DFT results

rev-vdW-DF2 gives P_Mo defect 1.7 Å beneath the Si-terminated hexagonal MoSi$_2$(10$\bar{1}$1) surface (P displaced from the lattice site after relaxation) (remark: metastable, as the impurity lies lower away from the site) a vertical offset of P above the highest atoms of the clean substrate of -0.32 angstrom, a shift of P from its lattice site of 1.67 angstrom, a P–Si NN distance of 2.24 angstrom, a P–Mo NN distance of 2.57 angstrom, a Bader charge of the phosphorus atom of -1.09 e and a largest atomic displacement in the host lattice of 0.98 angstrom.
harmonic transition-state theory on rev-vdW-DF2 gives the reaction cyclo[C(CH2CH3)(SiH3)CHCHCHCH]* → cyclo[C(CH2CH3)(SiH2)CHCHCHCH]* + H* on Ni/Si-terminated NiSi(010) (axes b < a < c) (remark: this method missed its lab check on barriers) a log10(k$_1$/s⁻¹), forward step, T = 200 °C of 12.7, a log10(k$_1$/s⁻¹), forward step, T = 300 °C of 12.8, a log10(k$_1$/s⁻¹), forward step, T = 400 °C of 12.9, a lg(k$_{rev}$/s⁻¹) at 300 °C, site-normalised, unit coverages of 8.5 and a log10 of the reactive uptake coefficient per gas-surface collision at T = 300 °C of 0.0.
LC-ωPBE-D3(BJ)/SMD//B3LYP-D4 gives the aqueous reaction CH3C(O)OOH + SiF2(OH)(SiH3) → CH3COOH + SiF2(OH)(OSiH3) (undissociated molecules at 1 mol/L in pure water, no explicit solvent) (remark: checked against only a few measurements) a Δ$_r$G(25 °C) of -531.3 kJ/mol.
HSE06 ΔSCF on r2SCAN+rVV10 geometries predicts that a C atom (bonded to 2 H, C and N; one of 2 alike) of intact adsorbed trimethyl(pyrrolidino)silane on dehydrated amorphous SiO$_2$ surface exposing strained silicon atoms and bearing 1.4 free OH groups per square nanometer (adsorption density 0.69 nm⁻²) (remark: not checked against measurements; one small patch, and a learned potential made the glass; the surface is metastable, as it has a lower form) has a core-level C 1s binding-energy shift (relative to C bonded to 2 H, N and C in gaseous SiMe3(NC4H8)) of 0.83 eV.
r2SCAN+rVV10 gives layered hexagonal (held flat) GaN (stress-free) a Bader charge of Ga (average) of 1.71 e and a Bader charge of N (average) of -1.71 e.
B2GP-PLYP-D3(BJ)//ωB97X-D3(BJ) predicts that gaseous PtHMe3 (name: hydridotrimethylplatinum) (remark: not checked against measurements) has a vertical IP of 8.31 eV, an adiabatic ionization energy of 7.73 eV, an EA_v of 0.44 eV, an adiabatic electron affinity of 1.41 eV and a vertical detachment energy (VDE) of the anion of 2.40 eV.
PBEsol ΔSCF on r2SCAN+rVV10 geometries gives a Si atom (bonded to 2 H and 2 Si) of gaseous trisilane (Si3H8) (molecule in isolation) a Si 2p3/2 ionization potential (IP, relative to vacuum, aligned to one experimental line) of 106.26 eV and an E$_B$(Si 2p3/2) − E$_B$(Si 2p3/2 of Si bonded to 4 H in gas-phase SiH$_4$) of -0.84 eV.
r2SCAN predicts that an O atom (bonded to 2 In and 1 Ga at 1.90 to 2.13 Å) in amorphous indium gallium zinc oxide with an atomic ratio of In:Ga:Zn = 3:1:1 (quenched sample no. 2, free of defects) (remark: such values missed their lab check; a learned potential made the glass) has a ¹⁷O C_Q of 5.86 MHz and a η$_Q$ of 0.70.
harmonic transition-state theory on r2SCAN+rVV10//rev-vdW-DF2 predicts that the reaction Ru(C6H6)(chd)* → Ru(chd)* + C6H6* on Ru(0001) precovered with 3.8 NH per nm² (1.59 nm² cell, chd: 1,3-cyclohexadiene) (remark: the same calculation in rev-vdW-DF2 missed its lab check on clean surfaces' barriers; the path may rise further; only an estimate, as no saddle converged; may be too fast, as any rise to the separated fragments isn't counted) has a log10(k$_1$/s⁻¹), forward step, T = 200 °C of 2.2, a log10(k$_1$/s⁻¹), forward step, T = 300 °C of 4.0 and a log10(k$_1$/s⁻¹), forward step, T = 400 °C of 5.3.
HSE06 predicts that an ordinary near-interfacial Si–Si bond in a SiO$_2$-on-Si$_{0.75}$Ge$_{0.25}$(001) stack (Si$_{0.75}$Ge$_{0.25}$ strained to a$_∥$ = a_Si) (at a depth of 1.6 Å in the Si$_{0.75}$Ge$_{0.25}$ from interface 1, with 1 O + 3 Si as nearest neighbors) (remark: one site in one model; this method missed its lab check) has a defect effective U parameter centered on charge state +1 of -0.82 eV.
HSE06 + transition-state theory with r2SCAN prefactors predicts that O vacancy in amorphous In–Zn–O with a cation ratio In:Zn of 1:2 (156-atom supercell, sample 7) (remark: a learned potential made the glass; not checked against measurements; the highest saddle's energy is only estimated) has a log₁₀ D$_q$ (cm² s⁻¹), q = +2, at 100 °C of -17.0, a log₁₀ D$_q$ (cm² s⁻¹), q = +2, at 200 °C of -13.7, a log₁₀ D$_q$ (cm² s⁻¹), q = +2, at 300 °C of -11.6 and a log₁₀ D$_q$ (cm² s⁻¹), q = +2, at 400 °C of -10.0.
ωB97M-V//r2SCAN+rVV10 gives Mo(CO)6 adsorbed on fluorinated monoclinic HfO2(001), with 7.6 bridging F per nm² (coverage 0.95 per nm², intact) (remark: not checked against measurements; one of several forms of this termination; the surface is metastable, as it has a lower form) an adsorption energy E$_{ads}$ (negative = exothermic) of -1.03 eV.
CCSD(T)//ωB97X-D3(BJ) predicts that the gas-phase ion-pair formation e⁻ + SiMe(NHMe) → Si(NHMe)⁺ + CH3⁻ + e⁻ (remark: not checked against measurements) has a thermochemical threshold at 0 K of 9.67 eV.
transition-state theory on CCSD(T)//PBE0-D3(BJ) gives the gas-phase reaction SiHMe(OEt)2 + H2O → SiH(OH)(OEt)2 + CH4 (remark: not checked against measurements; the barrier from the reactants' complex may be much higher) a log10 of the effective first-order rate constant in s⁻¹ for 100 Pa of coreactant at 200 °C of -18.1, a log10 of the effective first-order rate constant in s⁻¹ for 100 Pa of coreactant at 300 °C of -14.7 and a log10 of the effective first-order rate constant in s⁻¹ for 100 Pa of coreactant at 400 °C of -12.3.
PBEsol predicts that Ba-substituted perovskite SrTiO$_3$ (1 Ba on Sr sites per 4 formula units) ((001)-oriented film under +3% biaxial strain, space group Pm, pseudocubic axes with a ≤ b) (remark: not checked against measurements; for one orientation of the dopants; the cell is polar, so this may be a frozen ferroelectric's response; omits the quantum motion that keeps real SrTiO3 non-polar; includes local shifts around the defects) has a P$_{ionic}$ from formal oxidation states of 32.6 μC cm⁻².
detailed balance with unit sticking on RPBE//rev-vdW-DF2 predicts that adsorbed AlH$_2$Br on the Al-terminated γ-TiAl(110) surface (remark: the same calculation in rev-vdW-DF2 missed its lab check on binding energies; a bond is so stretched that an adsorbate may be little more than its pieces) has a log10 of the rate constant for desorption in s⁻¹ at 200 °C of 0.9, a log10 of the rate constant for desorption in s⁻¹ at 300 °C of 3.7 and a log10 of the rate constant for desorption in s⁻¹ at 400 °C of 5.7.